Relaxed structures from a DFT study of interstitial Cl in Al4Sb3As (P-43m)

They can include metastable forms and reference structures, such as a clean host or a free molecule. Learned potentials proposed many of the starting structures, and made any amorphous part.

A periodic cell (Al24As6ClSb18, charge -1), relaxed in r2SCAN+rVV10:
49
Lattice="-6.0351 -6.0351 6.0351 -6.0351 6.0351 6.0351 -6.0351 0 -12.0703" pbc="T T T"
Sb -9.062 -0.046 -9.004
Al -7.506 1.46 -7.447
Al -10.633 4.572 -7.435
Sb -9.235 -3.047 -6.017
As -6.065 0.058 -6.005
Sb -9.083 2.991 -5.993
Al -10.698 -4.648 -4.55
Al -7.497 -1.546 -4.582
Al -10.64 1.378 -4.602
Al -4.621 1.457 -4.562
Sb -12.094 2.99 -3.135
Sb -12.113 -3.041 -3.009
Sb -15.093 -0.019 -2.968
Sb -9.07 -0.045 -2.995
Sb -3.07 -0.05 -3.003
Sb -6.051 2.992 -2.968
Sb -6.073 -3.053 -2.834
Al -10.652 -1.498 -1.431
Al -4.612 -1.466 -1.353
Al -7.462 1.385 -1.426
Al -13.516 1.492 -1.395
Al -10.663 4.492 -1.387
Sb -9.078 -3.046 0.023
As -12.098 -0.111 0.029
As -0.052 -0.016 -0.008
Cl -12.09 3.001 0.041
Sb -8.92 2.988 0.043
As -6.042 -0.016 0.071
Al -1.483 -1.46 1.419
Al -13.541 -1.495 1.49
Al -7.532 -1.46 1.464
Al -4.596 1.422 1.513
Al -10.678 1.494 1.455
Al -7.441 4.561 1.516
Sb -6.092 -3.052 3.003
Sb -9.108 -0.02 3.033
Sb -15.128 -0.045 3.052
Sb -6.039 2.981 3.095
Al -7.533 -4.614 4.584
Al -10.642 -1.472 4.632
Al -4.685 -1.474 4.584
Al -7.531 1.41 4.609
Al -13.56 1.373 4.668
As -6.09 -0.032 6.039
Sb -9.081 -3.056 6.068
As -12.073 -0.034 6.096
Sb -9.08 2.98 6.07
Al -7.523 -1.468 7.502
Al -10.633 1.41 7.526

A periodic cell (Al24As6ClSb18, charge +1), relaxed in r2SCAN+rVV10 with forces of up to 0.15 eV/Å left:
49
Lattice="-6.0351 -6.0351 6.0351 -6.0351 6.0351 6.0351 -6.0351 0 -12.0703" pbc="T T T"
Al -7.472 1.428 -7.538
Sb -8.946 -2.933 -6.098
As -6.023 0.028 -6.097
Sb -9.022 2.971 -6.034
Cl -12.041 -4.959 -4.982
Al -4.636 1.49 -4.672
Al -13.468 -1.467 -4.621
Al -7.418 -1.394 -4.62
Al -10.621 1.422 -4.603
Al -10.152 -4.079 -4.104
Sb -3.171 -0.08 -3.183
Sb -15.046 -0.005 -3.057
Sb -12.075 3.009 -3.071
Sb -6.072 -3.015 -3.013
Sb -9.029 0.002 -3.046
Sb -12.052 -2.785 -2.793
Al -4.634 -1.464 -1.465
Al -13.478 1.428 -1.46
Al -7.473 1.441 -1.482
Al -10.649 4.582 -1.475
Al -10.526 -1.293 -1.295
Sb -9.086 2.975 -0.057
Sb -9.007 -3.026 -0.001
As -6.051 -0.015 -0.022
As -12.057 0.078 0.074
Al -13.491 -1.444 1.421
Al -4.595 1.409 1.396
Al -7.534 4.531 1.387
Al -7.452 -1.477 1.452
Al -10.605 1.488 1.505
Sb -6.031 -3.073 3.032
Sb -12.063 -3.014 3.001
Sb -9.046 -0.042 2.996
Sb -3.014 -0.033 2.95
Sb -6.084 2.957 2.962
Sb -15.005 -0.045 3.085
Al -7.668 -4.666 4.359
Al -4.454 4.432 4.436
Al -10.593 -1.485 4.583
Al -4.588 -1.454 4.563
Al -13.459 1.408 4.632
Al -7.497 1.39 4.57
As -6.47 5.466 5.47
Sb -9.017 -3.074 6.015
As -12.071 -0.09 6.045
As -6.016 -0.012 6.008
Sb -9.209 2.852 5.961
Al -7.673 4.35 7.413
Al -10.695 1.347 7.497

A periodic cell (Al24As6ClSb18, atomic moments summing to 0.5 μB), relaxed in r2SCAN+rVV10 with forces of up to 0.13 eV/Å left:
49
Lattice="-6.0351 -6.0351 6.0351 -6.0351 6.0351 6.0351 -6.0351 0 -12.0703" pbc="T T T"
Al -10.599 -1.444 -7.503
Al -7.477 1.463 -7.548
Sb -8.947 -2.919 -6.057
As -6.034 0.041 -6.106
Sb -9.044 2.991 -6.04
Cl -11.976 -4.962 -5.008
Al -4.64 1.488 -4.68
Al -13.468 -1.464 -4.593
Al -7.411 -1.379 -4.608
Al -10.622 1.43 -4.6
Al -10.227 -4.049 -4.08
Sb -3.151 -0.041 -3.18
Sb -12.083 3.014 -3.066
Sb -6.066 -3.013 -3.007
Sb -15.065 -0.019 -3.026
Sb -9.033 0.013 -3.033
Sb -12.044 -2.722 -2.736
Al -4.589 -1.485 -1.482
Al -7.466 1.445 -1.479
Al -10.646 4.591 -1.479
Al -13.5 1.447 -1.447
Al -10.539 -1.248 -1.254
As -6.041 -0.055 -0.062
Sb -9.088 2.981 -0.053
Sb -9.011 -3.008 0.006
As -12.075 0.11 0.105
Al -4.571 1.35 1.336
Al -13.517 -1.428 1.435
Al -7.526 4.515 1.413
Al -7.437 -1.479 1.46
Al -10.601 1.495 1.519
Sb -2.988 -0.035 2.941
Sb -6.044 2.865 2.878
Sb -6.018 -3.068 3.045
Sb -12.063 -3.006 2.999
Sb -9.037 -0.039 3.003
Sb -15.014 -0.006 3.093
Al -7.604 -4.687 4.42
Al -4.535 4.396 4.408
Al -10.585 -1.486 4.592
Al -13.457 1.416 4.646
Al -7.482 1.408 4.567
As -6.66 5.245 5.248
Sb -8.998 -3.073 6.016
As -6.016 -0.016 6.013
Sb -9.195 2.843 5.998
As -12.076 -0.095 6.054
Al -7.613 4.403 7.379
Al -10.693 1.336 7.508

A periodic cell (Al24As6ClSb18, charge +1), relaxed in r2SCAN+rVV10 with forces of up to 0.16 eV/Å left:
49
Lattice="-6.0351 -6.0351 6.0351 -6.0351 6.0351 6.0351 -6.0351 0 -12.0703" pbc="T T T"
Al -7.5 1.473 -7.559
Al -10.625 4.571 -7.472
Sb -9.285 -2.988 -6.33
As -6.032 0.045 -6.122
Sb -9.05 2.999 -6.049
Al -7.85 -1.171 -5.013
Al -10.606 -4.576 -4.63
Al -10.646 1.46 -4.606
Al -4.602 1.453 -4.614
Cl -7.225 -3.121 -4.095
Sb -12.064 -3.026 -3.07
Sb -15.046 -0.06 -2.995
Sb -9.089 0.023 -3.024
Sb -3.023 0.004 -3.047
Sb -12.094 3.017 -3.044
Sb -6.043 3.002 -3.036
Al -10.658 -1.46 -1.484
Al -13.52 1.46 -1.457
Al -7.513 1.469 -1.467
Al -10.632 4.589 -1.502
Al -4.549 -1.248 -1.327
Sb -9.065 -3.062 -0.087
As -12.062 0.009 0.017
As -6.107 0.051 0.045
Sb -9.105 3.011 0.004
Al -7.475 -1.566 1.368
Al -13.514 -1.468 1.428
Al -10.446 1.276 1.472
Al -4.609 1.471 1.458
Al -7.51 4.46 1.535
Sb -6.085 -3.117 2.925
Sb -8.942 -0.184 3.038
Sb -15.045 0.008 3.002
Sb -3.046 -0.007 2.971
Sb -6.042 2.962 3.09
Sb -11.463 2.588 3.621
Al -4.787 -1.381 4.402
Al -7.485 -4.618 4.588
Al -10.623 -1.522 4.598
Al -7.5 1.393 4.599
Al -13.463 1.238 4.777
Sb -9.051 -3.06 6.03
As -6.064 -0.01 6.038
Sb -9.095 2.969 6.036
As -6.038 6.012 6.029
As -12.04 -0.194 6.179
Al -7.488 -1.481 7.456
Al -10.595 1.348 7.519
Al -7.497 4.581 7.462

A periodic cell (Al24As6ClSb18, charge +1), relaxed in r2SCAN+rVV10 with forces of up to 0.14 eV/Å left:
49
Lattice="-6.0351 -6.0351 6.0351 -6.0351 6.0351 6.0351 -6.0351 0 -12.0703" pbc="T T T"
Sb -9.071 0.04 -9.012
Al -7.524 1.461 -7.447
Sb -9.141 3.238 -6.295
Sb -9.089 -3.002 -6.008
As -6.072 0.007 -5.992
Al -10.971 1.84 -4.969
Al -10.658 -4.582 -4.582
Al -7.377 -1.597 -4.585
Al -4.611 1.434 -4.552
Cl -9.115 1.415 -3.798
Sb -12.124 -3.023 -3.019
Sb -3.024 0.004 -3.028
Sb -6.088 2.985 -3.011
Sb -12.212 3.095 -3.015
Sb -8.646 -0.596 -2.449
Al -13.583 1.46 -1.454
Al -10.669 4.582 -1.457
Al -4.566 -1.438 -1.448
Al -10.809 -1.534 -1.307
Al -7.3 1.375 -1.234
Sb -9.084 2.967 -0.055
Sb -9.043 -3.043 0.033
As -12.153 0.023 0.041
As -5.887 -0.038 0.159
Al -13.614 -1.469 1.448
Al -1.537 -1.378 1.431
Al -10.588 1.39 1.43
Al -7.545 4.577 1.398
Al -7.448 -1.472 1.486
Al -4.541 1.518 1.53
Sb -6.029 -3.036 3.042
Sb -9.066 -0.057 3.004
Sb -15.142 0.001 3.025
Sb -11.979 2.922 3.044
Sb -6.105 3.051 2.989
Al -7.534 1.444 4.537
Al -7.527 -4.557 4.59
Al -10.67 -1.457 4.577
Al -4.591 -1.436 4.58
Al -13.536 1.418 4.571
As -6.095 -5.985 6.035
Sb -9.079 -2.983 6.033
As -12.106 -0.008 6.023
As -6.085 -0.004 5.987
Sb -9.055 3.032 6.002
Al -10.665 1.498 7.412
Al -7.521 -1.419 7.486
Sb -9.086 0.098 8.964
Al -10.75 -1.262 10.46

A periodic cell (Al24As6ClSb18, atomic moments summing to 0.5 μB), relaxed in r2SCAN+rVV10 with forces of up to 0.10 eV/Å left:
49
Lattice="-6.0351 -6.0351 6.0351 -6.0351 6.0351 6.0351 -6.0351 0 -12.0703" pbc="T T T"
Al -10.534 -1.534 -7.51
Al -7.515 1.466 -7.547
As -6.05 0.08 -6.073
As -12.029 -5.967 -6.008
Sb -8.95 -3.035 -6.048
As -11.914 -0.099 -6.04
Sb -9.026 3.035 -6.045
Al -10.563 -4.545 -4.586
Al -13.477 -1.43 -4.607
Al -7.422 -1.404 -4.623
Al -10.566 1.444 -4.6
Al -4.571 1.473 -4.611
Sb -12.055 -3.021 -3.047
Sb -15.056 0.01 -3.027
Sb -9.007 -0.011 -3.018
Sb -3.007 0.031 -3.014
Sb -12.025 3.041 -3.046
Al -4.112 -2.041 -1.846
Al -10.579 -1.502 -1.488
Al -13.448 1.441 -1.492
Al -7.591 1.633 -1.51
Al -10.66 4.676 -1.473
Al -16.613 -1.359 -1.378
Cl -5.428 -1.525 -0.162
As -12.027 -0.062 -0.095
Sb -8.993 -2.997 0.004
Sb -9.125 3.151 0
As -6.67 0.799 0.585
Al -10.571 1.35 1.317
Al -13.48 -1.428 1.418
Al -7.558 -1.356 1.531
Al -4.562 1.627 1.542
Al -7.465 4.64 1.461
Sb -12.059 2.87 2.812
Sb -12.035 -2.977 2.997
Sb -6.036 -3.009 2.998
Sb -15.052 0.016 3.005
Sb -3.031 -0.024 2.952
Sb -9.127 0.015 3.112
Sb -6.002 3.15 3.116
Al -7.259 1.278 4.527
Al -7.452 -4.574 4.595
Al -13.473 1.466 4.573
Al -10.661 -1.428 4.651
Sb -9.022 -2.985 6.02
Sb -8.734 2.771 6.026
As -12.065 0.035 6.061
Al -7.434 4.601 7.434
Al -10.573 1.477 7.464

A periodic cell (Al24As6ClSb18, charge +1), relaxed in r2SCAN+rVV10 with forces of up to 0.11 eV/Å left:
49
Lattice="-6.0351 -6.0351 6.0351 -6.0351 6.0351 6.0351 -6.0351 0 -12.0703" pbc="T T T"
Al -10.607 -1.485 -7.49
Al -7.488 1.446 -7.488
As -6.017 -0.023 -6.069
As -12.057 -6.008 -5.983
Sb -9.032 -3.047 -6.048
Sb -8.806 3.027 -5.786
Al -13.47 -1.459 -4.591
Al -7.46 -1.464 -4.636
Al -10.602 1.448 -4.618
Al -4.577 1.417 -4.615
Al -13.494 4.58 -4.569
Al -10.59 -4.577 -4.547
Sb -9.079 -0.07 -3.074
Sb -12.064 -3.031 -3.007
Sb -15.037 0.018 -3.041
Sb -3.004 0.001 -3.021
Sb -5.984 2.913 -2.955
Sb -12.028 3.007 -3.027
Al -4.542 -1.59 -1.569
Al -10.602 -1.493 -1.455
Al -7.491 1.329 -1.514
Al -13.475 1.45 -1.461
Al -10.595 4.57 -1.457
Al -16.278 -1.2 -1.066
As -6.046 -0.213 -0.175
Sb -9.041 -3.075 -0.033
As -12.027 -0.023 -0.036
Sb -8.996 2.946 -0.027
Al -4.641 1.239 1.234
Al -7.513 4.805 1.279
Al -7.466 -1.54 1.402
Al -10.592 1.369 1.416
Al -13.315 -1.397 1.591
Sb -6.66 2.599 2.35
Sb -12.051 2.957 2.907
Sb -6.013 -3.044 3.008
Sb -9.146 -0.211 2.973
Sb -15.048 -0.023 3.029
Sb -3.059 -0.006 2.995
Cl -4.844 2.906 4.04
Al -7.641 1.274 4.518
Al -13.484 1.464 4.532
Al -7.457 -4.594 4.587
Al -10.626 -1.579 4.642
As -6.027 0.004 5.975
As -11.983 0.058 5.951
Sb -8.982 3.002 5.997
Sb -9.031 -3.069 6.096
Al -10.573 1.465 7.473

A periodic cell (Al24As6ClSb18, charge +1), relaxed in r2SCAN+rVV10:
49
Lattice="-6.0351 -6.0351 6.0351 -6.0351 6.0351 6.0351 -6.0351 0 -12.0703" pbc="T T T"
Al -7.479 -1.413 -10.604
Sb -9.058 0.013 -9.039
Al -10.605 -1.44 -7.487
Al -7.51 1.451 -7.457
Sb -9.027 -2.996 -6.065
As -11.993 -0.019 -5.956
As -6.028 0.026 -6.037
Sb -9.056 3.051 -6.023
Al -10.632 -4.528 -4.638
Al -7.451 -1.456 -4.6
Al -13.522 -1.418 -4.555
Al -4.599 1.472 -4.574
Al -10.57 1.47 -4.535
Sb -12.119 -3.048 -3.019
Sb -9.116 -0.124 -3.023
Sb -3.014 0.015 -3.047
Sb -6.297 2.79 -3.014
Sb -12.078 3.025 -3.025
Al -10.662 4.699 -1.555
Al -4.529 -1.465 -1.527
Al -10.683 -1.5 -1.439
Al -16.668 -1.428 -1.433
Al -7.625 1.267 -1.398
Al -13.506 1.444 -1.447
Sb -9.045 3.159 -0.176
As -5.904 0.016 -0.104
As -12.037 0.023 0.004
Sb -9.045 -2.943 0.064
Al -10.604 1.665 1.277
Al -7.295 -1.38 1.353
Al -4.523 1.453 1.415
Al -7.521 4.61 1.44
Al -13.52 -1.411 1.471
Sb -8.434 0.676 2.624
Cl -10.333 -0.937 2.9
Sb -6.047 -2.991 3.037
Sb -15.093 0.097 2.972
Sb -12.06 2.998 3.023
Sb -6.024 3.012 2.97
Al -7.501 -4.587 4.564
Al -13.554 1.484 4.615
Al -11.042 -1.781 4.837
Al -7.341 1.535 4.827
As -6.052 -6.012 6.023
Sb -9.025 -2.969 6.013
As -12.118 0.039 6.087
Sb -9.066 3.056 6.075
Al -10.626 1.465 7.511
Sb -9.068 0.014 9.064

A periodic cell (Al24As6ClSb18, atomic moments summing to 0.5 μB), relaxed in r2SCAN+rVV10 with forces of up to 0.13 eV/Å left:
49
Lattice="-6.0351 -6.0351 6.0351 -6.0351 6.0351 6.0351 -6.0351 0 -12.0703" pbc="T T T"
Al -10.587 -1.459 -7.495
Al -7.472 1.442 -7.536
Sb -8.876 -2.876 -6.054
As -6.006 0.054 -6.093
Sb -9.045 2.969 -6.04
Cl -11.912 -4.648 -5.361
Al -4.623 1.499 -4.662
Al -13.485 -1.473 -4.581
Al -7.367 -1.354 -4.584
Al -10.623 1.412 -4.598
Al -10.222 -4.005 -4.127
Sb -3.148 -0.043 -3.161
Sb -6.058 -3.023 -2.997
Sb -9.035 0.003 -3.024
Sb -12.077 2.981 -3.043
Sb -12.054 -2.753 -2.737
Al -4.584 -1.494 -1.467
Al -7.47 1.435 -1.468
Al -10.65 4.58 -1.47
Al -13.505 1.424 -1.434
Al -10.549 -1.272 -1.254
As -6.039 -0.061 -0.052
Sb -9.003 -3.008 0.011
Sb -9.083 2.98 -0.044
As -12.077 0.088 0.111
Al -4.574 1.358 1.336
Al -13.531 -1.442 1.435
Al -7.529 4.518 1.422
Al -7.43 -1.485 1.472
Al -10.604 1.487 1.516
Sb -2.99 -0.026 2.944
Sb -6.053 2.86 2.886
Sb -12.078 -3.011 3.005
Sb -15.073 -0.008 3.048
Sb -9.043 -0.046 3.005
Sb -6.022 -3.081 3.058
Al -4.545 4.381 4.424
Al -7.592 -4.711 4.454
Al -10.605 -1.484 4.59
Al -13.495 1.403 4.619
Al -7.484 1.394 4.575
As -6.654 5.211 5.324
Sb -9.016 -3.066 6.007
As -12.099 -0.09 6.041
As -6.019 -0.036 6.02
Sb -9.181 2.842 6.014
Al -7.609 4.383 7.434
Al -10.707 1.337 7.502
Sb -9.054 -0.023 9.054

A periodic cell (Al48As12ClSb36, charge -1), relaxed in r2SCAN+rVV10:
97
Lattice="6.0351 12.0703 6.0351 6.0351 6.0351 -12.0703 -6.0351 12.0703 -6.0351" pbc="T T T"
Al 1.382 19.534 -16.641
Sb -0.002 15.101 -15.073
Al 1.459 16.679 -13.524
Al 4.574 19.528 -13.453
Al 4.572 25.582 -13.527
Sb 3.032 9.066 -12.072
As 6.016 12.095 -12.063
Sb 3.032 15.101 -12.089
As 0.006 18.131 -12.09
Sb 2.998 21.115 -12.05
As 6.036 18.076 -12.047
As 6.023 24.165 -12.045
Al 1.464 13.499 -10.689
Al -1.455 16.681 -10.678
Al 4.581 10.644 -10.612
Al 4.582 16.653 -10.6
Al 1.443 19.55 -10.6
Al 4.581 22.69 -10.623
Al 7.472 25.6 -10.608
Sb 0.002 15.085 -9.211
Sb 6.054 15.078 -9.069
Sb 6.036 21.116 -9.066
Sb 3.017 24.142 -9.052
Sb 3.014 6.041 -9.049
Sb 6.015 9.065 -9.04
Sb -3.001 12.086 -9.037
Sb 3.004 12.083 -9.043
Sb 2.999 18.085 -9.037
Al 4.582 7.496 -7.48
Al 1.445 10.587 -7.485
Al 7.502 10.618 -7.489
Al 4.65 13.492 -7.494
Al -1.423 13.589 -7.458
Al 1.424 16.585 -7.455
Al 7.482 16.654 -7.489
Al 4.579 19.549 -7.499
Al 1.446 22.692 -7.482
Al 7.488 22.679 -7.503
Al 4.585 25.59 -7.481
As 6.039 24.117 -6.063
As 0 6.042 -6.037
Sb 3.02 9.044 -6.027
As -0.002 11.974 -6.037
As 6.058 12.042 -6.033
Sb -3.176 15.085 -6.033
Cl 0.003 15.089 -6.033
Sb 3.179 15.087 -6.037
Sb 9.041 15.08 -6.037
As 6.06 18.13 -6.048
As 12.042 18.081 -6.031
As 0.001 18.202 -6.035
Sb 3.034 21.136 -6.039
Al 1.46 7.473 -4.576
Al -1.448 10.586 -4.588
Al 4.577 10.634 -4.585
Al 7.475 13.514 -4.585
Al 1.419 13.594 -4.615
Al -1.42 16.584 -4.612
Al 10.601 16.643 -4.582
Al 4.645 16.685 -4.581
Al 1.447 19.593 -4.588
Al 7.497 19.564 -4.598
Al 4.587 22.704 -4.584
Sb -3.014 6.041 -3.021
Sb 3.029 6.024 -3.005
Sb 0.011 9.042 -3.014
Sb 6.028 9.07 -3.027
Sb -3.007 12.083 -3.031
Sb 2.996 12.088 -3.037
Sb 6.041 15.088 -3.004
Sb -3.001 18.082 -3.036
Sb 3.003 18.096 -3.03
Sb -0.003 21.137 -3
Sb 6.032 21.11 -3.033
Sb -0.003 15.086 -2.856
Al 1.39 4.609 -1.456
Al -1.445 7.495 -1.452
Al 1.451 10.633 -1.456
Al 4.578 13.504 -1.458
Al 4.574 19.546 -1.461
Al 4.588 7.52 -1.448
Al 1.455 16.682 -1.388
Al 7.479 16.658 -1.445
Al 1.452 22.705 -1.448
Sb 3.01 9.068 -0.006
As 6.035 12.07 0
Sb 3.034 15.086 0.007
Sb 9.038 15.087 -0.006
Sb 3.004 21.112 -0.003
Al 1.47 7.478 1.445
Al 4.589 10.622 1.447
Al 1.449 13.513 1.439
Al 4.591 16.66 1.442
Al 7.49 13.504 1.454
Sb 3.018 12.072 3.017
Sb 6.027 15.087 3
Al 4.589 13.52 4.586

A periodic cell (Al48As12ClSb36, charge +1), relaxed in r2SCAN+rVV10:
97
Lattice="6.0351 12.0703 6.0351 6.0351 6.0351 -12.0703 -6.0351 12.0703 -6.0351" pbc="T T T"
Al 1.907 20.068 -16.159
Al 1.405 16.668 -13.526
Al 4.624 19.565 -13.48
Al 4.577 25.56 -13.516
As 0.021 12.064 -12.085
As 6.027 12.072 -12.072
Sb 2.985 15.084 -12.102
As -0.008 18.105 -12.06
As 6.013 18.088 -12.073
As 6.03 24.13 -12.068
Sb 3.039 21.133 -12.036
Cl 6.063 7.116 -11.004
Al 7.402 19.575 -10.671
Al 4.61 10.617 -10.622
Al 1.443 13.518 -10.63
Al 7.478 13.514 -10.623
Al -1.455 16.641 -10.624
Al 4.549 16.646 -10.646
Al 1.445 19.557 -10.62
Al 4.595 22.702 -10.587
Sb 8.891 18.022 -9.19
Sb -2.986 12.096 -9.088
Sb 3.001 12.051 -9.073
Sb 0.003 15.085 -9.054
Sb 5.973 15.052 -9.084
Sb 3.015 18.105 -9.062
Sb 6.031 27.155 -9.094
Sb 6.035 21.128 -9.025
Sb 3.003 24.143 -9.039
Sb 6.051 9.294 -8.807
Al 4.61 7.479 -7.486
Al 1.448 10.598 -7.5
Al -1.418 13.501 -7.477
Al 4.551 13.501 -7.483
Al 7.396 16.622 -7.509
Al 1.452 16.658 -7.492
Al 4.572 19.551 -7.483
Al 1.437 22.68 -7.487
Al 7.515 22.675 -7.469
Al 4.601 25.58 -7.493
Al 7.547 10.794 -7.296
Sb 8.878 14.937 -6.099
Sb -2.913 15.185 -6.071
As 0.036 18.14 -6.055
As 0.008 6.019 -6.029
Sb -2.989 9.021 -6.012
Sb 2.994 9.014 -6.048
As 0.027 12.064 -6.043
Sb 3.004 15.087 -6.039
As 6.015 18.097 -6.039
Sb 3.023 21.14 -6.032
Sb 9.09 21.072 -6.043
Sb 3.028 27.146 -6.049
As 5.958 12.111 -5.942
Al 1.433 7.469 -4.579
Al -1.421 10.634 -4.609
Al 4.541 10.582 -4.578
Al 1.453 13.519 -4.581
Al 10.43 16.425 -4.645
Al -1.371 16.719 -4.591
Al 4.567 16.659 -4.589
Al 7.483 19.53 -4.603
Al 1.468 19.56 -4.604
Al 4.618 22.693 -4.605
Al 7.385 13.501 -4.495
Sb 9.088 18.092 -3.059
Sb -0.054 21.1 -3.055
Sb 2.999 6.006 -3.026
Sb 6.021 9.043 -3.022
Sb -0.008 9.053 -3.023
Sb 3.005 12.061 -3.012
Sb 0.006 15.094 -3.015
Sb 6.005 15.136 -2.969
Sb -3.009 18.104 -3.029
Sb 3.009 18.115 -3.015
Sb 6.039 21.101 -3.033
Sb -2.938 12.038 -2.942
Al 1.581 22.561 -1.585
Al -1.458 7.482 -1.457
Al 4.577 7.46 -1.47
Al 4.608 19.531 -1.45
Al 1.415 4.582 -1.443
Al 1.433 10.621 -1.45
Al 4.566 13.52 -1.444
Al 1.452 16.66 -1.447
Al 7.511 16.677 -1.443
Sb 3.002 9.022 -0.035
As 6.023 12.062 -0.015
Sb 3.002 15.085 0.007
Al 4.555 10.609 1.391
Al 7.477 13.508 1.416
Al 4.597 16.636 1.445
Al 1.45 19.523 1.448
Sb 6.035 15.043 3.018
Sb 3.03 18.086 3.012
Al 4.4 13.455 4.359
As 5.602 11.519 5.491

A periodic cell (Al48As12ClSb36, atomic moments summing to 0.5 μB), relaxed in r2SCAN+rVV10:
97
Lattice="6.0351 12.0703 6.0351 6.0351 6.0351 -12.0703 -6.0351 12.0703 -6.0351" pbc="T T T"
Al 1.829 20.1 -16.148
Al 4.579 13.519 -13.524
Al 1.419 16.685 -13.537
Al 4.617 19.579 -13.485
Sb 3.076 9.01 -12.074
As 6.031 12.074 -12.068
Sb 2.986 15.092 -12.103
As -0.003 18.117 -12.063
As 6.008 18.097 -12.085
Sb 3.048 21.158 -12.03
Cl 6.109 7.146 -11.032
Al 7.41 19.57 -10.684
Al 4.626 10.613 -10.601
Al 1.444 13.515 -10.637
Al -1.455 16.654 -10.63
Al 4.559 16.65 -10.649
Al 1.454 19.568 -10.626
Al 4.609 22.718 -10.582
Sb 3.073 6.036 -9.091
Sb -3.003 12.08 -9.072
Sb 3.007 12.063 -9.071
Sb -0.013 15.069 -9.071
Sb 5.989 15.066 -9.078
Sb 3.022 18.108 -9.067
Sb 6.032 27.179 -9.099
Sb 6.056 21.134 -9.035
Sb 3.011 24.156 -9.032
Sb 6.066 9.359 -8.748
Al 4.624 7.508 -7.494
Al 1.449 10.613 -7.497
Al -1.442 13.507 -7.471
Al 4.558 13.515 -7.48
Al 1.452 16.634 -7.527
Al 7.437 16.629 -7.509
Al 4.595 19.554 -7.494
Al 1.447 22.686 -7.481
Al 7.53 22.673 -7.462
Al 4.613 25.599 -7.495
Al 7.543 10.845 -7.254
Sb 8.896 14.946 -6.067
As 0.035 18.104 -6.105
As 6.058 24.134 -6.055
As 0.004 6.034 -6.025
Sb -3.008 9.046 -6.033
Sb 2.993 9.026 -6.045
As 0.021 12.075 -6.041
Sb 3.01 15.101 -6.04
Sb -2.916 15.19 -6.044
As 6.036 18.102 -6.043
Sb 3.042 21.135 -6.044
Sb 3.027 27.154 -6.05
As 5.949 12.146 -5.907
Al 10.483 16.495 -4.681
Al 1.486 19.5 -4.678
Al 1.425 7.488 -4.577
Al 4.538 10.594 -4.571
Al -1.449 10.653 -4.611
Al 1.452 13.531 -4.582
Al -1.37 16.728 -4.594
Al 4.591 16.662 -4.589
Al 7.501 19.542 -4.6
Al 4.614 22.703 -4.598
Al 7.394 13.521 -4.482
Sb -0.009 21.015 -3.151
Sb 2.993 6.017 -3.031
Sb -0.027 9.068 -3.028
Sb 6.028 9.051 -3.022
Sb -2.95 12.081 -2.953
Sb 3.005 12.075 -3.005
Sb 0.012 15.109 -3.011
Sb 6.023 15.15 -2.954
Sb -3.004 18.112 -3.017
Sb 3.03 18.12 -3.028
Sb 6.045 21.11 -3.034
Al 1.505 22.53 -1.623
Al 4.575 7.466 -1.478
Al 1.427 10.625 -1.455
Al 1.466 16.677 -1.45
Al -1.446 19.557 -1.46
Al 1.428 4.58 -1.435
Al 4.578 13.529 -1.437
Al 7.524 16.706 -1.438
Al 4.604 19.551 -1.446
Sb 3.002 9.031 -0.037
As 6.03 12.065 -0.009
Sb 3.009 15.096 0.009
As 0.001 18.11 -0.004
Al 1.449 7.48 1.45
Al 4.567 10.601 1.408
Al 7.483 13.515 1.43
Al 1.453 19.543 1.445
Al 4.607 16.638 1.459
Sb 2.878 12.021 2.88
Sb 6.035 15.043 3.036
Sb 3.028 18.096 3.01
Al 4.456 13.421 4.422
As 5.428 11.302 5.275
